| Formula | Symmetry | Theory | Volume [Å³ per atom] |
|---|---|---|---|
| ArBaO2Tl2 | No. 166 | rev-vdW-DF2 | 26.8 |
| CaF4K2 | No. 227 | r2SCAN+rVV10 | 19.4 |